{"compound": "Ga3N2P", "space_group": "Cmc2_1", "method": "HISS", "theoretical minimum direct energy gap [eV]": 3.571}